Computed values

RuKS3 in R-3m, No. 166 / PET-OMat-S (machine-learned potential) / G_VRH 9.61 GPa / Hill-averaged Young's modulus 25.41 GPa / elastic modulus C11 82.81 GPa / elastic modulus C12 42.56 GPa / elastic modulus C13 6.70 GPa / elastic modulus C33 16.23 GPa